Calculated properties

Rb6AlSb3 (#11)
functional: a model fitted to full electron-phonon transport (PBEsol, on bands fitted to HSE06's)
maximum n-type power factor: 5 μW/(cm K²)

KZnP (P63/mmc)
functional: a model fitted to full electron-phonon transport (PBEsol, on bands fitted to HSE06's)
maximum n-type power factor: 6 μW/(cm K²)